| Compound | Case | Theory | Remark | Result |
|---|---|---|---|---|
| Ge(111) with a monolayer of H (one on each outermost Ge atom) | etch step (*Ge)SiI3 + H(g) → *Ge• + SiHI3(g) (H• breaking the last Si-Ge back bond, from the Si side), 1.25 nm² slab model | RPBE//r2SCAN+rVV10 | r2SCAN+rVV10 missed its lab check on barriers; a lower path may exist; any barrier to the etchant's arrival is left out; for an etchant aimed at that atom, though a free one may go elsewhere; semilocal DFT tends to lower or remove radicals' barriers | E<sub>TS</sub> (relative to separated reactants) -0.85 eV; reverse barrier from the adsorbed products 0.88 eV; overall barrier height (greatest energy of any state above any preceding one, desorption steps included) 0.08 eV |
| SiGe (space group F-43m) doped with 7.3×10²⁰ cm⁻³ O occupying 3.12% of the Si sublattice | ordered alloy, neutral dopants in a periodic supercell, undoped r2SCAN lattice parameters, 3m site symmetry, without SOC | r²SCAN | not checked against measurements; another form is close in energy, and other methods may prefer it; one dopant per cell can't show mixed charge states | number of free charge carriers in the host bands per impurity atom 0.00 |